1. 4H-SiC [P63mc], B on Si's site next to interstitial F, 4H polytype, charge -1, spin 1/2, on the quasi-cubic site of Si, about C1 symmetry, nucleus: Si with 4 C at 1.83 to 1.91 Å, 1.83 Å from the atom with the most spin: PBEsol on HSE06 geometries (remark: this charge is never the stable one; the isotropic part lacks core polarization) isotropic ²⁹Si hyperfine parameter A_iso -32.7 MHz, silicon-29 dipolar hyperfine coupling constant (A∥ − A_iso)/2 -0.94 MHz
2. c-Si, Se on a lattice site paired with Au on a lattice site, charge 0, spin 1/2, about Cs symmetry, nucleus: Si with 4 Si at 2.36 to 2.37 Å, 3.79 Å from the atom with the most spin, mean of 2 alike: HSE (remark: sensitive to the k-mesh; the isotropic part lacks core polarization) isotropic ²⁹Si hyperfine parameter A_iso -24.9 MHz, silicon-29 dipolar hyperfine coupling constant (A∥ − A_iso)/2 -3.93 MHz
3. beta-Si3N4 [P63/m], C on Si's site next to Hf on Si's site, charge -3, spin 1/2, about C1 symmetry, nucleus: Si with 4 N at 1.70 to 1.74 Å, 2.6 Å from the atom with the most spin: HSE (remark: the isotropic part lacks core polarization) isotropic ²⁹Si hyperfine parameter A_iso -92.4 MHz, silicon-29 dipolar hyperfine coupling constant (A∥ − A_iso)/2 -3.87 MHz